Simulation summary

compound	space group	system	theory	electron affinity χ [eV]
Sr4As2O(1 0 1) surface	I4/mmm	top layer SrO, then Sr, from the bulk band edges	r2SCAN+rVV10	0.89
Ba2TiS4	Pnma	(100) surface, ending in Ba over 2 S, S, Ti and BaS, from the bulk band edges	DFT-HSE06	2.80
double perovskite Sr2InIrO6(0 0 1) surface	-	top layer 2 O, then InIr, from the bulk band edges	DFT-r2SCAN	4.34
BaBOF3(0 1 0) surface	P2_1/c	top layer F, then Ba, from the bulk band edges	DFT-r2SCAN	-0.09
KNiCl3	P63cm	(10-10) surface, ending in Cl over KNiCl, from the bulk band edges	r2SCAN+U	4.03
CuGaSiSe4(1 1 0) surface	I-4	top layer a half layer of SiSe2, then CuGaSe2, from the bulk band edges	DFT-r2SCAN	4.09
Cu2CdSiSe4	I-42m	(102) surface, ending in Se over Cu2CdSiSe2, from the bulk band edges	DFT-HSE06	4.31
CuZn3InS5(0 2 -1) surface	P1	top layer CuZn3InS4, then S, from the bulk band edges	DFT-r2SCAN	4.20